Simulation summary

According to GGA-PBEsol, Na₄Mg₂Zn₂Sb₃As in No. 42 (remark: doubtful: the cell and its end members may not have kept one structure) has a formation energy referenced to the P4̄m2 phases of Na₂MgZnAs₂ and Na₂MgZnSb₂ of 2.335 meV atom⁻¹.

At the PET-OMAD-S (machine-learned potential) level, Na₄Mg₂Zn₂SbAs₃ in No. 42 (remark: doubtful: the cell and its end members may not have kept one structure) shows a formation energy referenced to the P4̄m2 phases of Na₂MgZnAs₂ and Na₂MgZnSb₂ of 7.851 meV atom⁻¹.